Calculated properties

According to HSE06, a molecule of O₂ occupying an interstice of a low-density amorphous InGaZnO₄ network (mass density 4.75 g/cm³) (cavity-adjacent position occupied in the 0 charge state by spin-triplet O₂, both O atoms uncoordinated by metal) (remark: a learned potential made the glass; not checked against measurements, and a related check on crystals missed; one site in one model) has a (0/-1) CTL below the CBM of 0.63 eV. At the ωB97M-V//ωB97X-D3(BJ) level, the gas-phase dissociative ionization e⁻ + AlH(OMe)2 → AlH(OMe) + OCH3⁺ (rearranged) + 2 e⁻ (remark: not checked against measurements) shows a thermodynamic threshold energy at 0 K of 12.12 eV. According to r2SCAN+rVV10, a surface Ti atom (bonded to 5 N, and to N of the adsorbate; 0.1 Å below the adsorbate-free surface's top heavy atom) beside intact adsorbed HNMe2 on bare TiN(100) (coverage 0.86 per nm²) has a shortest Ti–N bond length of 2.09 angstrom, a maximum Ti–N bond length of 2.13 angstrom and a bond length between surface Ti and adsorbate N of 2.34 angstrom. According to rev-vdW-DF2//r2SCAN+rVV10, the etch step HCl(g) → Cl (on 2 Hf) + H (on 1 O) (HCl splitting its H-Cl bond, starting over Hf and O) on clean m-HfO₂(001) (in-plane supercell area: 1.06 nm2) (remark: not checked against measurements; other bonds change too; the surface is metastable, as it has a lower form) has a ΔE of the same dissociation (separated reactants → most stable product found, not necessarily bonded as written) of -2.66 eV. According to r2SCAN+rVV10, one Ar atom in low-density a-SiO₂ (most stable site in a single supercell, center 3.37 Å from the nearest unperturbed host atom, shortest guest–host distance d(Ar–O) = 3.38 Å, static) (remark: the glass is a bond-switching model) has a highest harmonic frequency of the guest (host atoms fixed) of 50 cm⁻¹ and a 2nd highest harmonic eigenfrequency of the guest with the glass immobilised of 30 cm⁻¹. At the rev-vdW-DF2 level, solid Sc(C8H17N2)3 (C8H17N2 has SMILES CC[N-]C(C)=NC(C)(C)C) (molecular solid in P21/c, primitive cell of 4 formula units, assumed to pack like the corresponding gadolinium compound) shows a mass density of 1.140 g/cc and a lattice parameter along the unique axis of 19.150 angstrom. At the r2SCAN+rVV10 level, the band of the bend of SiH bonded to three C (2 modes per cell) at the reacting site before the step SiH3(g) + H* → SiH4(g) (at a surface Si atom) on H-covered 4H-SiC(0001) (slab model with a cell area of 1.0 nm²) (remark: not checked against measurements; less sure, as it couples to atoms that were held) shows an IR band intensity per simulation cell (electric field along the surface normal) of 0.0 km/mol. According to TASK, an oxygen vacancy near the a-Al₂O₃/β-Ga₂O₃(-201) interface (d = 3.4 Å from interface 2 into a-Al₂O₃, local coordination 3 × Al) (remark: one site in one model; a metastable level in HSE06; a nearby site is lower; a lower state of another sort isn't counted; a lower structure may be missing; the same calculation in HSE06 missed its lab check) has an ε(+2/+1) − E_VBM(β-Ga₂O₃) of 4.10 eV.